Calculated properties

At the DFT (r2SCAN) level, Ni on the Al sublattice at the Σ5 (310)[001] symmetric tilt GB of θ-phase CuAl<sub>2</sub> (Al substitutional site, 2.3 Å off the boundary plane, 1 solute/0.91 nm²) (remark: not checked against measurements) shows a segregation energy from a substitutional site in bulk CuAl2 (negative if bound) of -0.30 eV.